Simulation summary

Within PBEsol ΔSCF on r2SCAN+rVV10 geometries, a C atom (bonded to 3 H and C; one of 2 alike) of intact adsorbed acetylacetone (enol) on C-type (bixbyite) In2O3(111) without adsorbates (surface concentration Γ = 0.56 nm⁻²) (remark: not checked against measurements; at best metastable, as a reacted form is lower) is found to have a C 1s chemical shift relative to C bonded to 3 H and C in gas-phase Hacac, mean of 2 such atoms of -1.35 eV.
A C atom (in C8H10O2Ru; bonded to 3 C and Ru; one of 2 alike) of the adsorbed product of the step Ru(dmbd)(CO)3 → Ru(dmbd)(CO)2* + CO* (dmbd = 2,3-dimethylbutadiene) on bare Ta(110) (coverage 0.81 per nm²) was studied in PBEsol ΔSCF on r2SCAN+rVV10 geometries (remark: not checked against measurements; the product may have lower forms), where its core-level C 1s binding-energy shift (relative to C bonded to 3 C and Ru in gaseous Ru(dmbd)(CO)3, after adding the adsorbate-free surface's work function) equals -1.65 eV.
A C atom (bonded to 2 H and C, and to 2 W of the surface) of intact adsorbed C2H4 on pristine W(110) (surface concentration Γ = 0.88 nm⁻²) was studied in PBEsol ΔSCF on r2SCAN+rVV10 geometries (remark: not checked against measurements), where its EB(C 1s) + Φ(adsorbate-free surface) − EB(C 1s, C bonded to 2 H and C in C2H4 gas) equals -1.77 eV.
Within HSE06 ΔSCF, a C atom (bonded to 1 H at 1.10 Å and 3 Si at 1.86 to 1.87 Å; bonded to the added H; 1.0 Å into the 4H-SiC from the interface at the Si face (0001) of 4H-SiC) at a Si vacancy with added 3 H (charge 0; spin moment 1 μB; 3.1 Å into the 4H-SiC from the interface at the Si face (0001) of 4H-SiC) in a stack of SiO2 on the polar faces of 4H-SiC (remark: atoms' shifts narrowly missed their lab check; one small model of the interface; the mean of any spin-split line) is found to have a defect-induced shift in the C 1s binding energy of the same atom of 0.12 eV.
Within HSE06 ΔSCF on r2SCAN+rVV10 geometries, a C atom (in C7H11NTi; bonded to 3 H and N; one of 2 alike) of the adsorbed product of the step O-H* + O-Ti(C5H5)(NMe2)2* → (O)2Ti(C5H5)(NMe2)* + HNMe2 (earlier: TiCp(NMe2)3 binds at O-H and loses NMe2 as HNMe2) on hydroxylated anatase TiO2(001) at a terminal OH coverage of 4.7 nm⁻² (surface concentration Γ = 0.78 nm⁻²) (remark: not checked against measurements; the real surface's full reconstruction is left out; the product may have lower forms) is found to have a core-level C 1s binding-energy shift (relative to C bonded to 3 H and N in gaseous TiCp(NMe2)3) of -0.03 eV.
A C atom (in C6H14O2Ti; bonded to 3 H and C; 3.6 Å above the adsorbate-free surface's top heavy atom; one of 2 alike) of the adsorbed product of the step O-H* + O-Ti(OiPr)3* → (O)2Ti(OiPr)2* + iPrOH (earlier: Ti(OiPr)4 binds at O-H and loses OiPr as iPrOH) on hydroxylated m-HfO2(-111) with terminal and bridging OH coverages of 2.3 and 2.3 nm⁻² (surface concentration Γ = 0.76 nm⁻²) was studied in HSE06 ΔSCF on r2SCAN+rVV10 geometries (remark: not checked against measurements; the product may have lower forms), where its core-level C 1s binding-energy shift (relative to C bonded to 3 H and C in gaseous Ti(OiPr)4) equals -0.15 eV.
C on O's site next to Si on Al's site in alpha-Al2O3 (space group R-3c) (charge -3, atom: C with 1 Si at 1.70 Å and 3 Al at 1.88 to 1.96 Å, part of the defect) was studied in r2SCAN ΔSCF (remark: such values missed their lab check; less sure, as charge may have moved towards the hole), where its C 1s core-level binding energy shift relative to substitutional C on the Al site in charge state +1 equals -13.67 eV and its final-state contribution to the C 1s core-level shift relative to C on the Al site in charge state +1 equals -0.72 eV.
Within r2SCAN ΔSCF on r2SCAN+rVV10 geometries, a C atom (in a molecule with no bond to the surface; bonded to 2 O and C) of intact adsorbed tBuCOOH on α-cristobalite SiO2(101) with 2.4 OSiMe3 and 2.4 OH per nm² (coverage 0.61 per nm²) (remark: not checked against measurements; one of several forms of this termination; at best metastable, as a reacted form is lower) is found to have a core-level C 1s binding-energy shift (relative to C bonded to 2 O and C in gaseous tBuCOOH) of -0.87 eV, an initial-state part of the C 1s shift (relative to C bonded to 2 O and C in gaseous tBuCOOH) of 0.10 eV and a final-state (screening) part of the C 1s shift (relative to C bonded to 2 O and C in gaseous tBuCOOH) of -0.97 eV.